{"compound": "extra H atom at an interstitial site near the amorphous Al2O3/amorphous InGa3Zn2O8 interface", "system": "d = 0.6 Å from interface 1 into a-InGa3Zn2O8, bonding: 1 O (q = +1), 1 Ga + 1 Zn (q = -1)", "method": "HISS", "remark": "one site in one model; one charge is only metastable; the glass itself may hold the carrier; its depth differs with its charge; the same calculation in HSE06 missed its lab check", "E_t − E_v (+1/-1), a-InGa3Zn2O8 [eV]": 4.57}
{"compound": "O vacancy in the vicinity of the a-InGa3Zn2O8/a-HfO2 interface", "system": "at a depth of 0.7 Å in amorphous InGa3Zn2O8 from interface 2", "method": "TASK", "remark": "one site in one model; one charge is only metastable; the glass itself may hold the carrier; a lower structure may be missing; the same calculation in HSE06 missed its lab check", "E_t − E_v (+2/+1), a-InGa3Zn2O8 [eV]": 3.66, "E_t − E_v (+2/0), a-InGa3Zn2O8 [eV]": 2.87}